First-principles data

Ag(100)/Sr3Sn2O7(100) interface by r2SCAN+rVV10 (remark: this method failed a lab check: work of separation) => work of separation 0.763 J/m²
ZrSi/InAlAs2(001) by r2SCAN with HSE06 band edges (remark: this method failed a lab check: a barrier's change between two contacts on one III–V crystal; this method failed a lab check: a barrier's change between two nitrides or other such compounds on Si or Ge) => electron barrier 0.535 eV, hole barrier 0.825 eV
β-Ga0.5Al1.5O3/β-Ga1.5Al0.5O3 heterostructure, pseudomorphic on β-Ga0.5Al1.5O3(010) by a dielectric-dependent hybrid + spin-orbit coupling => electron barrier from the first layer into the second -1.09 eV, calculated first layer's gap 7.06 eV, calculated second layer's gap 5.74 eV
BN/MoS2 bilayer by r2SCAN+rVV10 with HSE06 band edges (remark: this method failed a lab check: barrier for holes) => hole barrier from the lower sheet into the upper 0.464 eV